Simulation summary

diffusion of the W vacancy along the (114)[1-10] symmetric tilt grain boundary in C11b WSi2 by r2SCAN (remark: not checked against measurements) → migration barrier (along [1-10]) 3.50 eV, migration barrier (along [22-1]) 3.50 eV, migration barrier in the easiest direction minus the bulk's -2.91 eV, migration barrier in the easiest direction minus the bulk's, plus the segregation energy -4.39 eV
bare Co(0001), Hf atom (bonded to 4 Cl, and to 3 Co of the surface) of intact adsorbed HfCl4, coverage 1.19 per nm² by r²SCAN ΔSCF on r²SCAN+rVV10 geometries (remark: its lab check passed, but had no case like this; its calibration, in a metal, may not carry over; about the mean of a spin-split line; less sure for a transition metal in a compound) → core-level Hf 4f7/2 binding energy (from the Fermi level, calibrated to one measured line) 15.63 eV
free pair of neutral arsenic and hafnium atoms, lowest electronic state found, relative to the separate atoms by scalar-relativistic CCSD(T) (remark: not checked against measurements; lacks spin-orbit coupling, which matters here; less sure, as one determinant describes the pair poorly) → interaction energy (1.3 Å apart) 48.00 eV, interaction energy (2.2 Å apart) -3.202 eV
O solute at the 52.2° asymmetric Σ75 (3 -4 0)/(2 -11 10) boundary in NiAl (CsCl structure), lowest arrangement found, 4.88 solute atoms per nm² by RPBE (remark: not checked against measurements; the solute changed the boundary's structure; a lower structure may exist) → segregation energy from its most stable site in bulk NiAl (negative if bound) (mean per solute atom) -2.75 eV
monoclinic gallium oxide, chromium atom occupying a gallium lattice site, charge 0, spin 3/2, on the Ga site with 6 O at a mean 2.00 Å, about Cs symmetry, nucleus: Ga with 4 O at 1.83 to 1.86 Å, 3.3 Å from the atom with the most spin by HSE06 (remark: the isotropic part lacks core polarization) → isotropic ⁶⁹Ga hyperfine coupling a 8.86 MHz, axial ⁶⁹Ga hyperfine coupling b (A∥ = a + 2b) 0.77 MHz
dissociation of adsorbed CH3CH2OH into adsorbed CH2CH2OH and H on Ru(0001) at an EtCp precoverage of 1.9 nm⁻², 1.59 nm² cell by RPBE//rev-vdW-DF2 (remark: the reactant is unbound in this method, so this means little) → activation barrier from the adsorbed reactant 1.37 eV
a 5-layer stack of BN in Ab Ca Bc Ca Ac stacking, sites lettered from the bottom, anions in capitals by rev-vdW-DF2 (remark: not checked against measurements) → lattice constant (fixed at the lone layer's) 2.509 Å, interlayer binding energy (per interface) 21.27 meV/Å², electrostatic potential step (vacuum above minus below) -136.7 mV, out-of-plane 2D polarization (positive upward) -1.210 pC/m
hafnium silicate (I41/amd), silicon–oxygen divacancy, charge -3, spin 1/2, about Cs symmetry, nucleus: Hf with 7 O at 1.98 to 2.37 Å, 3.64 Å from the atom with the most spin by r²SCAN on HSE06 geometries (remark: hardly checked against measurements for such a metal; the orbital term is left out, and may be large; the isotropic part lacks core polarization) → isotropic ¹⁷⁷Hf hyperfine coupling a 98.2 MHz, axial ¹⁷⁷Hf hyperfine coupling b (A∥ = a + 2b) 6.85 MHz
reaction MoF5* + BH2* → MoF4* + BH2F* on Mo(110) precovered with 23.2 B per nm², 1.12 nm² cell by optB88-vdW//rev-vdW-DF2 (remark: the same calculation in rev-vdW-DF2 missed its lab check on clean surfaces' barriers; an adsorbed state may be short-lived; a ligand has nearly left the adsorbed molecule; a bond is so stretched that an adsorbate may be little more than its pieces; the barrier may be too low, as DFT didn't follow the whole path; only an estimate, as no saddle converged; further bonds break past the saddle) → reverse activation barrier from the separately adsorbed products 1.94 eV
amorphous InGaZnO4 (cooled at 270 K/ps), Ga atom (neighbours O at 1.81, 1.90, 1.93, 1.97 and 2.12 Å; nearest metal Ga at 2.86 Å), defect-free, quenched sample 5 by r2SCAN (remark: not checked against measurements; a learned potential made the glass) → initial-state Ga 1s binding-energy shift (relative to its element's mean in the defect-free film) -0.37 eV
SiGe (F-43m), Si primary knock-on atom (PKA), bonded to 4 Ge, 144-atom cell at 0 K, kicked along [0.27 -0.77 1], 48° from pointing at a bonded neighbour, on a line that passes 1.0 Å from the Si atom 3.8 Å ahead, one trajectory after a recoil of 11.9 eV by r²SCAN molecular dynamics → distance of the struck atom from its site (at 3.75 fs) 0.34 Å, distance of the struck atom from its site (at 5.03 fs) 0.45 Å, distance of the struck atom from its site (at 7.67 fs) 0.67 Å, distance of the struck atom from its site (at 11.95 fs) 1.00 Å, distance of the struck atom from its site (at 16.59 fs) 1.33 Å, distance of the struck atom from its site (at 24.68 fs) 1.86 Å
zinc at the coincidence interface joining Cu(111) to bcc Ta(110), one solute atom per 0.78 nm², matched at 14:10 surface cells, rotated by 10.2°, Ta strained by 3.1% and -2.7% by PBEsol (remark: the same calculation in r2SCAN missed its lab check; an idealized interface, with no sites tried inside the Ta; the conductor would break within itself first) → Rice-Wang change in the work of separation per solute atom (negative if embrittling) (solute on the Ta fracture surface) 0.16 eV
β-Ga2O3 (C2/m) with substitutional H_O at a concentration of 3.2×10²¹ cm⁻³ (5.56% of O sites), periodic array of neutral dopants, site beside 3 Ga (1 of them tetrahedral), at the undoped r2SCAN lattice, site symmetry m by r2SCAN (remark: not checked against measurements; another form is close in energy, and other methods may prefer it) → mean nearest-neighbor distance of H 1.973 Å, shortest nearest-neighbor distance of H 1.682 Å, longest nearest-neighbor distance of H 2.119 Å, displacement of H from the lattice site 0.12 Å, mean nearest-neighbor distance of the replaced atom in the undoped host 1.909 Å, mean linear lattice strain if the cell were freed 0.454 %
polar orthorhombic (Pca21) ZrO2 with Ti on 12.5% of the cation sites, stress-free, one quasi-random Zr28Ti4O64 cell, single domain, axis 1 the long one and 3 along the polarization as counted from fluorite by PBEsol (remark: not checked against measurements; uncertain, as one strain is very soft) → piezoelectric constant d33 -4.5 pm/V, piezoelectric constant d31 -12.9 pm/V, piezoelectric constant d32 -4.0 pm/V, piezoelectric constant d15 -8.6 pm/V, piezoelectric constant d24 9.2 pm/V
GaF3(01-12) (5-fold-coordinated site), ligand transfer F* + BCl3 → Cl* + BFCl2, which hands Cl to a top Ga atom (originally bonded to 5 F), 2.01 nm² cell by transition-state theory on HSE06-D3(BJ)//r²SCAN+rVV10 (remark: r2SCAN+rVV10 missed its lab check on barriers; a lower path may exist; the products lie above the transition state; the saddle may be that of another motion) → log10 of the rate constant of crossing the barrier in s⁻¹ (from the adsorbed state, 150 °C) 10.6, log10 of the rate constant of crossing the barrier in s⁻¹ (from the adsorbed state, 250 °C) 11.1, log10 of the rate constant of crossing the barrier in s⁻¹ (from the adsorbed state, 350 °C) 11.4
aqueous conversion of [Ce(OH)2(H2O)5]⁺ (distorted capped trigonal prismatic, doublet) to [Ce(OH)2(H2O)4]⁺ (octahedral, doublet), balanced by liquid water by ωB97M-V/SMD//B3LYP-D4 with no outer waters (remark: not checked against measurements) → standard Gibbs energy change at 25 °C -2.8 kJ/mol